Computed values

compound	system	functional	mean bond length from Ni to the ligand's phosphoryl O [Å]	mean bond length from Ni to water [Å]	number of hydrogen bonds donated to the outer waters	number of hydrogen bonds accepted from the outer waters
[Ni(H₂P₂O₇)(H₂O)₅] in water	octahedral, triplet, ligand bound by 1 phosphoryl O, protonated at phosphoryl O ×2; ligand, in any protonation state: pyrophosphate	B3LYP-D4/C-PCM with 12 explicit outer waters	2.080	2.105	8	9